We ran DFT-r2SCAN on ZnCoZr6 [I4/mmm] and found that its Vzz(Co) is -1.98 ×10²¹ V/m², its EFG asymmetry parameter η at the Co site is 0.00, its Co quadrupolar coupling constant CQ (absolute value) is 20.1 MHz, its highest-frequency Co NQR line is 4.32 MHz, its Vzz(Zn) is -1.62 ×10²¹ V/m² and its EFG asymmetry parameter η at the Zn site is 0.00.
We ran DFT-r2SCAN on ZnHgSrF6 [P-31c] and found that its effective mass of electrons in the (001) plane is 0.64 m_e and its electron effective mass along [001] is 0.79 m_e.